bare Ru(0001) as against amorphous TiO2 with 4.1 × 10¹⁴ OH/cm², initial uptake of tricarbonyl(trimethylenemethane)ruthenium after the inhibitor butanal (100 Pa; a full layer wherever it stays), precursor pressure of 10 Pa by transition-state theory on optB88-vdW//r2SCAN+rVV10 (no better than guessing on published processes) (remark: r2SCAN+rVV10 missed its lab check on sticking probabilities; first steps on ideal surfaces, not a film's selectivity; one patch of a glass that a learned potential made; this approach missed its lab check on selectivity; uptake on Ru(0001) may be too high; uptake on TiO2 is rough) => log10 of the uptake rate ratio of Ru(0001) to TiO2 at 150 °C -2.5, log10 of the uptake rate ratio of Ru(0001) to TiO2 at 250 °C -1.9